Computed values

## ordered NbOI₀.₅Br₁.₅ [P1, triclinic], uniaxially strained by +2% along [010]
HSE06+D3(BJ) results
remark: without LO-TO splitting
maximum zone-center phonon frequency (no LO-TO splitting): 525 cm-1

## rhombohedral ZnIn2S4 [R3m], +1% biaxial strain in the (0001) plane
HSE06+D3 results
remark: without LO-TO splitting
maximum zone-center phonon frequency (no LO-TO splitting): 376 cm-1

## ordered In₀.₂₅Ga₀.₇₅P₀.₅Sb₀.₅ [P4̄m2, tetragonal], -3% biaxial strain parallel to (001), zero out-of-plane strain
DFT-PBEsol results
remark: without LO-TO splitting
maximum zone-center phonon frequency (no LO-TO splitting): 346 cm-1

## Ti₄W [I4/m, tetragonal]
EAM (force field) results
remark: without LO-TO splitting
maximum zone-center phonon frequency (no LO-TO splitting): 302 cm-1

## Cs₂NaRhCl₆ [P3̄m1, trigonal]
DFT-PBEsol results
remark: without LO-TO splitting
maximum zone-center phonon frequency (no LO-TO splitting): 317 cm-1

## MnAl₂ [P4/mmm, tetragonal]
DFT-PBEsol results
remark: without LO-TO splitting
maximum zone-center phonon frequency (no LO-TO splitting): 401 cm-1

## MnOsAl [P4/nmm, tetragonal], +2% strain along [100], no Poisson relaxation
DFT-PBEsol results
remark: without LO-TO splitting
maximum zone-center phonon frequency (no LO-TO splitting): 372 cm-1

## Cd₃HgZn₂Te₆ [Cm, monoclinic]
PET-MAD-S 1.6 (machine-learned potential) results
remark: without LO-TO splitting
maximum zone-center phonon frequency (no LO-TO splitting): 177 cm-1

## MgScCu₂ [Fm3̄m, cubic]
HSEsol results
remark: without LO-TO splitting
maximum zone-center phonon frequency (no LO-TO splitting): 278 cm-1

## TaNb3Mo2C3 [P3m1]
DFT-PBEsol results
remark: without LO-TO splitting
maximum zone-center phonon frequency (no LO-TO splitting): 658 cm-1

## Sc₃Ga [Pm3̄m, cubic]
DFT-PBEsol results
remark: without LO-TO splitting
maximum zone-center phonon frequency (no LO-TO splitting): 262 cm-1

## Sb₂S₂Se [R3̄m, rhombohedral], -2.25% biaxial strain parallel to (0001), zero out-of-plane strain
HSE06+D3 results
remark: without LO-TO splitting
maximum zone-center phonon frequency (no LO-TO splitting): 311 cm-1